First-principles data

With r2SCAN meta-GGA, we obtain for a (100)-oriented surface of NiIr2O6 (space group P42/mnm) (8.9 Å film) an average DOS within approximately ±0.2 eV of the Fermi level of 0.455 states/eV per atom, a spin polarisation of the electronic states near the Fermi level of -3.86 % and a maximum local spin moment of 1.570 Bohr magnetons.
Calculations on a thin (001)-oriented layer of Sn4Au (about 10 Å thick, with Ag for the outermost Sn) with DFT (PBEsol) yield an electron work function of 4.29 eV.
Calculations on a Sc-on-Ti substitution (Sc_Ti) in Ti4As3 (space group I-43d) (1 in 16) with r2SCAN meta-GGA yield an a-axis lattice constant of 7.692 angstrom, an average distance from the impurity site to the 9 nearest atoms of 2.796 angstrom and a volume change per atom of 1.179 %.
Calculations on a (110)-oriented surface of Zn3FeSc4 (space group P4/mmm) (11.3 Å film) with HSE06 hybrid DFT (remark: doubtful: it includes the strain energy of another functional's geometry) yield a surface energy σ of 1.15 J/m2.
Calculations on a (100)-oriented surface of NiPtSi (space group P4/nmm) (12.4 Å film) with r2SCAN meta-GGA yield a surface energy σ of 1.96 J/m2.
Calculations on a neutral Mg-on-Co antisite (Mg_Co) (site 4 of 4) in Co8HfMg3 (space group P3m1) (36-atom cell) with DFT (PBEsol) yield an average DOS within approximately ±0.4 eV of the Fermi level of 1.108 states/eV per atom, a spin polarisation of the electronic states near the Fermi level of -38.31 %, a M_tot per cell of 22.86 Bohr magnetons and a maximum local spin moment of 1.271 Bohr magnetons.
Calculations on scheelite LuPO4 with HLE16 yield a theoretical minimum direct band gap of 6.796 eV. Experiment gives LuPO4 (I41/amd) a band gap of 8.27 eV (approximate).
Calculations on CdAg3 (space group Pm-3m) with MS2 yield an average DOS within approximately ±0.4 eV of the Fermi level of 0.264 states/eV per atom.
With HISS+SOC, we obtain for the (110) surface of NaLi2Sb (space group Fm-3m) (16.7 Å film) (remark: doubtful: it includes the strain energy of another functional's geometry) a surface energy σ of 0.51 J/m2.
Calculations on a (11-20)-oriented surface of ZnHf2N (space group R-3m) (8.0 Å film) with HSE06 hybrid DFT (remark: doubtful: it includes the strain energy of another functional's geometry) yield a surface energy σ of 2.13 J/m2.
With r2SCAN meta-GGA, we obtain for a (110)-oriented surface of ScY2Mg (space group P4/mmm) (5.0 Å film) an average DOS within approximately ±0.2 eV of the Fermi level of 1.541 states/eV per atom.
Calculations on a neutral Ga self-interstitial (Ga_i) in Ga2ZnBa8 (space group P-1) (33-atom cell, from the pure elements) with r2SCAN meta-GGA yield an E_form of -0.57 eV.
With DFT (PBEsol), we obtain for a (10-10)-oriented surface of Ga3Zn6Sr2 (space group P-62m) (13.3 Å film) an average DOS within approximately ±0.2 eV of the Fermi level of 0.428 states/eV per atom.
Calculations on the (010) surface of Cd2HgS3 (space group Cmc21) (3.6 Å film) with DFT (PBEsol) yield an ionization energy of 5.60 eV.
Calculations on a neutral vacant H site (Va_H) (site 2 of 2) in RbH4VO2F4 (space group C2/c) (24-atom cell) with r2SCAN meta-GGA yield an average outward relaxation of the first-neighbor shell around the defect of 0.242 angstrom and a maximum host-atom displacement of 0.279 angstrom.
Calculations on a Pb-on-Bi substitution (Pb_Bi) in BiCsSe2 (space group R-3m) (1 in 7) with HSE06 hybrid DFT yield a theoretical widest DOS gap near the Fermi level E_F of 0.946 eV, a theoretical E_LUMO − E_HOMO of 0.505 eV, a M_tot per cell of 1 Bohr magnetons and a maximum local spin moment of 0.130 Bohr magnetons.